At the r2SCAN level, interstitial H in amorphous In-Ga-Zn oxide (In:Ga:Zn = 2:1:2) (mean over O sites bonded to 1 In + 1 Ga + 1 Zn) (remark: a learned potential made the glass; not checked against measurements) shows an energy relative to the mean O site, charge state +1 of -0.11 eV.

At the r2SCAN level, O-site vacancy in an amorphous InGaZnO4 model cooled at 270 K/ps (avg. over O positions bonded to 3 In) (remark: a learned potential made the glass; not checked against measurements) shows an energy relative to the mean O site, charge state +2 of -0.06 eV.